DFT results

crystal  space group  method  remark  E_form [eV/atom]
Ca2PdZn2  Immm  N12  -  -0.4
trigonal CaScCu2Pb2  P-3m1, no. 164  r²SCAN+SOC  -  -0.4
Ba2Pb3SnS6  C2  HSE06 hybrid DFT  -  -1.1
Ta2W2Mo  C2/m  vdW-DF-C09  -  -0.1
Pt2CuIn  I4/mmm  optB86b-vdW  doubtful: it includes the strain energy of another functional's geometry  -0.4
Sc2MgSi2  P4/mbm  SG4  -  -0.8
tetragonal ZrTi2Si2  P4/mbm, no. 127  r2SCAN meta-GGA  -  -0.8
tetragonal Sr2PBr  I4_1/amd, no. 141  DFT-LDA  -  -1.7